First-principles data

With PBEsol, we obtain for a (11$\bar{2}$0)-oriented NiCoRu$_2$ surface (No. 187) (5.2 Å thick film) a surface energy per unit area of 3.22 J/m².
With rSCAN, we obtain for PbBaCl$_4$ (No. 123) a direction-averaged hole mass m$_h$ (harmonic mean) of 1.513 mₑ.
With PBEsol, we obtain for a Pt substitutional on Rh ($\mathrm{Pt_{Rh}}$) in InRh$_4$NbMg$_2$ (No. 123) (1 out of 16) a mean density of states in a window of roughly ±0.4 eV centred on E$_F$ of 0.396 states/eV per atom.
With SevenNet-l3i5 (machine-learned potential), we obtain for a neutral O monovacancy ($\mathrm{V_{O}}$) (site 1 of 3) in Al$_2$SnO$_4$ (No. 40) (42-atom supercell, referenced to the pure elements) an energy of formation of 5.85 eV.
With r²SCAN+D3(BJ), we obtain for a neutral Ga monovacancy ($\mathrm{V_{Ga}}$) (next to 8 Ta) in Ga$_5$Ta$_6$ (No. 194) (44-atom simulation cell, Ta-rich chemical potentials) an energy of formation of 2.58 eV.
Calculations on Sn$_2$Au$_3$Pd$_4$ (No. 12) with optPBE-vdW yield a calculated energy gap of 0.00 eV.
Calculations on an In substitutional on Si ($\mathrm{In_{Si}}$) (site 1 of 6) in Si$_3$C$_2$Ge (No. 1) (1 out of 12) with r2SCAN yield a lattice parameter along the a axis of 3.304 Å, a lattice parameter b of 5.964 Å, a cell parameter along the c axis of 8.947 Å, an average bond length at the dopant site (3 nearest neighbors) of 2.177 Å and a volume change per atom of 3.530 %.
With TM, we obtain for a (001)-oriented AlNaSe$_2$ surface (No. 12) (11.3 Å thick film) a CBM depth below vacuum of 3.37 eV.